Computed values

Within r2SCAN+rVV10, yttrium oxynitrate (YO(NO3)) (#54) is found to have a phonon contribution to the Helmholtz free energy (T = 50 K) of 94 meV/atom, a phonon contribution to the Helmholtz free energy (T = 100 K) of 93 meV/atom, a phonon contribution to the Helmholtz free energy (T = 200 K) of 84 meV/atom, a phonon contribution to the Helmholtz free energy (T = 298 K) of 69 meV/atom, a phonon contribution to the Helmholtz free energy (T = 600 K) of -9 meV/atom and a phonon contribution to the Helmholtz free energy (T = 1000 K) of -164 meV/atom.
Within r2SCAN+rVV10, Ge2Se3 (R-3m) is found to have a phonon contribution to the Helmholtz free energy (T = 50 K) of 24 meV/atom, a phonon contribution to the Helmholtz free energy (T = 100 K) of 19 meV/atom, a phonon contribution to the Helmholtz free energy (T = 200 K) of -5 meV/atom, a phonon contribution to the Helmholtz free energy (T = 298 K) of -39 meV/atom, a phonon contribution to the Helmholtz free energy (T = 600 K) of -190 meV/atom and a phonon contribution to the Helmholtz free energy (T = 1000 K) of -450 meV/atom.
potassium trifluoroberyllate (KBeF3) (#19) was studied in r2SCAN, where its phonon contribution to the Helmholtz free energy (T = 50 K) equals 64 meV/atom, its phonon contribution to the Helmholtz free energy (T = 100 K) equals 61 meV/atom, its phonon contribution to the Helmholtz free energy (T = 200 K) equals 47 meV/atom, its phonon contribution to the Helmholtz free energy (T = 298 K) equals 26 meV/atom, its phonon contribution to the Helmholtz free energy (T = 600 K) equals -77 meV/atom and its phonon contribution to the Helmholtz free energy (T = 1000 K) equals -268 meV/atom.
Within r2SCAN, La6RhO12 (#148) is found to have a phonon contribution to the Helmholtz free energy (T = 50 K) of 51 meV/atom, a phonon contribution to the Helmholtz free energy (T = 100 K) of 49 meV/atom, a phonon contribution to the Helmholtz free energy (T = 200 K) of 37 meV/atom, a phonon contribution to the Helmholtz free energy (T = 298 K) of 16 meV/atom, a phonon contribution to the Helmholtz free energy (T = 600 K) of -87 meV/atom and a phonon contribution to the Helmholtz free energy (T = 1000 K) of -281 meV/atom.
IrSe2F (#12) was studied in r2SCAN, where its phonon contribution to the Helmholtz free energy (T = 50 K) equals 37 meV/atom, its phonon contribution to the Helmholtz free energy (T = 100 K) equals 34 meV/atom, its phonon contribution to the Helmholtz free energy (T = 200 K) equals 18 meV/atom, its phonon contribution to the Helmholtz free energy (T = 298 K) equals -8 meV/atom, its phonon contribution to the Helmholtz free energy (T = 600 K) equals -129 meV/atom and its phonon contribution to the Helmholtz free energy (T = 1000 K) equals -350 meV/atom.
Sn2O(C4O4)·H2O (#12) was studied in r2SCAN+rVV10, where its phonon contribution to the Helmholtz free energy (T = 50 K) equals 130 meV/atom, its phonon contribution to the Helmholtz free energy (T = 100 K) equals 128 meV/atom, its phonon contribution to the Helmholtz free energy (T = 200 K) equals 118 meV/atom, its phonon contribution to the Helmholtz free energy (T = 298 K) equals 102 meV/atom, its phonon contribution to the Helmholtz free energy (T = 600 K) equals 25 meV/atom and its phonon contribution to the Helmholtz free energy (T = 1000 K) equals -123 meV/atom.
Ga2Si2O7 (#14) was studied in r2SCAN, where its phonon contribution to the Helmholtz free energy (T = 50 K) equals 90 meV/atom, its phonon contribution to the Helmholtz free energy (T = 100 K) equals 89 meV/atom, its phonon contribution to the Helmholtz free energy (T = 200 K) equals 83 meV/atom, its phonon contribution to the Helmholtz free energy (T = 298 K) equals 71 meV/atom, its phonon contribution to the Helmholtz free energy (T = 600 K) equals 1 meV/atom and its phonon contribution to the Helmholtz free energy (T = 1000 K) equals -143 meV/atom.
ZnNi2F6 (#136) was studied in r2SCAN+U, where its phonon contribution to the Helmholtz free energy (T = 50 K) equals 52 meV/atom, its phonon contribution to the Helmholtz free energy (T = 100 K) equals 50 meV/atom, its phonon contribution to the Helmholtz free energy (T = 200 K) equals 40 meV/atom, its phonon contribution to the Helmholtz free energy (T = 298 K) equals 21 meV/atom, its phonon contribution to the Helmholtz free energy (T = 600 K) equals -77 meV/atom and its phonon contribution to the Helmholtz free energy (T = 1000 K) equals -265 meV/atom.
Within r2SCAN, AgVO3 (R-3) is found to have a phonon contribution to the Helmholtz free energy (T = 50 K) of 63 meV/atom, a phonon contribution to the Helmholtz free energy (T = 100 K) of 60 meV/atom, a phonon contribution to the Helmholtz free energy (T = 200 K) of 48 meV/atom, a phonon contribution to the Helmholtz free energy (T = 298 K) of 29 meV/atom, a phonon contribution to the Helmholtz free energy (T = 600 K) of -69 meV/atom and a phonon contribution to the Helmholtz free energy (T = 1000 K) of -253 meV/atom.
Within r2SCAN, CaMg2Rh (#62) is found to have a phonon contribution to the Helmholtz free energy (T = 50 K) of 32 meV/atom, a phonon contribution to the Helmholtz free energy (T = 100 K) of 28 meV/atom, a phonon contribution to the Helmholtz free energy (T = 200 K) of 10 meV/atom, a phonon contribution to the Helmholtz free energy (T = 298 K) of -19 meV/atom, a phonon contribution to the Helmholtz free energy (T = 600 K) of -151 meV/atom and a phonon contribution to the Helmholtz free energy (T = 1000 K) of -385 meV/atom.
Within r2SCAN, YMg2Cu9 (#194) is found to have a phonon contribution to the Helmholtz free energy (T = 50 K) of 30 meV/atom, a phonon contribution to the Helmholtz free energy (T = 100 K) of 27 meV/atom, a phonon contribution to the Helmholtz free energy (T = 200 K) of 9 meV/atom, a phonon contribution to the Helmholtz free energy (T = 298 K) of -20 meV/atom, a phonon contribution to the Helmholtz free energy (T = 600 K) of -153 meV/atom and a phonon contribution to the Helmholtz free energy (T = 1000 K) of -388 meV/atom.
Within r2SCAN, LiTbSe2 (R-3m) is found to have a phonon contribution to the Helmholtz free energy (T = 50 K) of 25 meV/atom, a phonon contribution to the Helmholtz free energy (T = 100 K) of 20 meV/atom, a phonon contribution to the Helmholtz free energy (T = 200 K) of -2 meV/atom, a phonon contribution to the Helmholtz free energy (T = 298 K) of -36 meV/atom, a phonon contribution to the Helmholtz free energy (T = 600 K) of -184 meV/atom and a phonon contribution to the Helmholtz free energy (T = 1000 K) of -440 meV/atom.
neodymium diselenide (NdSe2) (#14) was studied in r2SCAN+rVV10, where its phonon contribution to the Helmholtz free energy (T = 50 K) equals 23 meV/atom, its phonon contribution to the Helmholtz free energy (T = 100 K) equals 18 meV/atom, its phonon contribution to the Helmholtz free energy (T = 200 K) equals -6 meV/atom, its phonon contribution to the Helmholtz free energy (T = 298 K) equals -41 meV/atom, its phonon contribution to the Helmholtz free energy (T = 600 K) equals -194 meV/atom and its phonon contribution to the Helmholtz free energy (T = 1000 K) equals -455 meV/atom.
Within r2SCAN, Cu7Ag (#225) is found to have a phonon contribution to the Helmholtz free energy (T = 50 K) of 29 meV/atom, a phonon contribution to the Helmholtz free energy (T = 100 K) of 25 meV/atom, a phonon contribution to the Helmholtz free energy (T = 200 K) of 6 meV/atom, a phonon contribution to the Helmholtz free energy (T = 298 K) of -24 meV/atom, a phonon contribution to the Helmholtz free energy (T = 600 K) of -159 meV/atom and a phonon contribution to the Helmholtz free energy (T = 1000 K) of -399 meV/atom.
Within r2SCAN+U, Ba2ZrMoO6 (#139) is found to have a phonon contribution to the Helmholtz free energy (T = 50 K) of 55 meV/atom, a phonon contribution to the Helmholtz free energy (T = 100 K) of 52 meV/atom, a phonon contribution to the Helmholtz free energy (T = 200 K) of 41 meV/atom, a phonon contribution to the Helmholtz free energy (T = 298 K) of 20 meV/atom, a phonon contribution to the Helmholtz free energy (T = 600 K) of -81 meV/atom and a phonon contribution to the Helmholtz free energy (T = 1000 K) of -272 meV/atom.
Sr2Hf3S8 (C2/m) was studied in r2SCAN+rVV10, where its phonon contribution to the Helmholtz free energy (T = 50 K) equals 35 meV/atom, its phonon contribution to the Helmholtz free energy (T = 100 K) equals 31 meV/atom, its phonon contribution to the Helmholtz free energy (T = 200 K) equals 13 meV/atom, its phonon contribution to the Helmholtz free energy (T = 298 K) equals -15 meV/atom, its phonon contribution to the Helmholtz free energy (T = 600 K) equals -144 meV/atom and its phonon contribution to the Helmholtz free energy (T = 1000 K) equals -374 meV/atom.
Within r2SCAN, D03 Ta3W (Fm-3m) is found to have a phonon contribution to the Helmholtz free energy (T = 50 K) of 24 meV/atom, a phonon contribution to the Helmholtz free energy (T = 100 K) of 20 meV/atom, a phonon contribution to the Helmholtz free energy (T = 200 K) of -3 meV/atom, a phonon contribution to the Helmholtz free energy (T = 298 K) of -37 meV/atom, a phonon contribution to the Helmholtz free energy (T = 600 K) of -184 meV/atom and a phonon contribution to the Helmholtz free energy (T = 1000 K) of -440 meV/atom.
Sr3LaP3 (#198) was studied in r2SCAN+rVV10, where its phonon contribution to the Helmholtz free energy (T = 50 K) equals 28 meV/atom, its phonon contribution to the Helmholtz free energy (T = 100 K) equals 23 meV/atom, its phonon contribution to the Helmholtz free energy (T = 200 K) equals 2 meV/atom, its phonon contribution to the Helmholtz free energy (T = 298 K) equals -30 meV/atom, its phonon contribution to the Helmholtz free energy (T = 600 K) equals -172 meV/atom and its phonon contribution to the Helmholtz free energy (T = 1000 K) equals -419 meV/atom.
thorium oxytelluride (ThOTe) (#129) was studied in r2SCAN+rVV10, where its phonon contribution to the Helmholtz free energy (T = 50 K) equals 35 meV/atom, its phonon contribution to the Helmholtz free energy (T = 100 K) equals 30 meV/atom, its phonon contribution to the Helmholtz free energy (T = 200 K) equals 11 meV/atom, its phonon contribution to the Helmholtz free energy (T = 298 K) equals -19 meV/atom, its phonon contribution to the Helmholtz free energy (T = 600 K) equals -152 meV/atom and its phonon contribution to the Helmholtz free energy (T = 1000 K) equals -387 meV/atom.
Hf3GaC2 (P63/mmc) was studied in r2SCAN, where its phonon contribution to the Helmholtz free energy (T = 50 K) equals 54 meV/atom, its phonon contribution to the Helmholtz free energy (T = 100 K) equals 51 meV/atom, its phonon contribution to the Helmholtz free energy (T = 200 K) equals 37 meV/atom, its phonon contribution to the Helmholtz free energy (T = 298 K) equals 14 meV/atom, its phonon contribution to the Helmholtz free energy (T = 600 K) equals -94 meV/atom and its phonon contribution to the Helmholtz free energy (T = 1000 K) equals -294 meV/atom.
Within r2SCAN, BaCu2V2O8 (#122) is found to have a phonon contribution to the Helmholtz free energy (T = 50 K) of 68 meV/atom, a phonon contribution to the Helmholtz free energy (T = 100 K) of 66 meV/atom, a phonon contribution to the Helmholtz free energy (T = 200 K) of 55 meV/atom, a phonon contribution to the Helmholtz free energy (T = 298 K) of 37 meV/atom, a phonon contribution to the Helmholtz free energy (T = 600 K) of -55 meV/atom and a phonon contribution to the Helmholtz free energy (T = 1000 K) of -231 meV/atom.
L12 TiPd3 (#221) was studied in r2SCAN, where its phonon contribution to the Helmholtz free energy (T = 50 K) equals 29 meV/atom, its phonon contribution to the Helmholtz free energy (T = 100 K) equals 25 meV/atom, its phonon contribution to the Helmholtz free energy (T = 200 K) equals 6 meV/atom, its phonon contribution to the Helmholtz free energy (T = 298 K) equals -24 meV/atom, its phonon contribution to the Helmholtz free energy (T = 600 K) equals -159 meV/atom and its phonon contribution to the Helmholtz free energy (T = 1000 K) equals -399 meV/atom.
Within r2SCAN+rVV10, Ca3TeS2 (#164) is found to have a phonon contribution to the Helmholtz free energy (T = 50 K) of 32 meV/atom, a phonon contribution to the Helmholtz free energy (T = 100 K) of 29 meV/atom, a phonon contribution to the Helmholtz free energy (T = 200 K) of 12 meV/atom, a phonon contribution to the Helmholtz free energy (T = 298 K) of -16 meV/atom, a phonon contribution to the Helmholtz free energy (T = 600 K) of -145 meV/atom and a phonon contribution to the Helmholtz free energy (T = 1000 K) of -375 meV/atom.
Within r2SCAN, Cd4Be3Si3O12S (P-43n) is found to have a phonon contribution to the Helmholtz free energy (T = 50 K) of 86 meV/atom, a phonon contribution to the Helmholtz free energy (T = 100 K) of 84 meV/atom, a phonon contribution to the Helmholtz free energy (T = 200 K) of 76 meV/atom, a phonon contribution to the Helmholtz free energy (T = 298 K) of 61 meV/atom, a phonon contribution to the Helmholtz free energy (T = 600 K) of -17 meV/atom and a phonon contribution to the Helmholtz free energy (T = 1000 K) of -172 meV/atom.